near-interfacial V_O defect with one N atom added, a-SiO2 on a-InGaZnO4, d_int = 2.2 Å (in a-InGaZnO4, from interface #1) by DFT (r2SCAN) (remark: one site in one model; a metastable level in HSE06; the glass itself may hold the carrier; a nearby site is lower; a lower state of another sort isn't counted; includes a wider rearrangement of the stack; the same calculation in HSE06 missed its lab check) => (+3/+2) charge transition level above the VBM of amorphous InGaZnO4 0.38 eV